Crystal	Symmetry	Theory	Remark	Energy of mixing ΔE_mix (reference states: NaI and KI, both in space group Fm-3m) [meV/atom]
potassium sodium iodide K3NaI4	Pm-3m, No. 221	r²SCAN	doubtful: it includes the strain energy of another functional's geometry	23.30